When Ca2Rh4InAs3 (space group P-4m2) is calculated with r2SCAN, the colour CIELAB (L*) is 78, the colour CIELAB (a*) is 0.00, the colour CIELAB (b*) is 9 and the colour CIELAB (C*) is 9.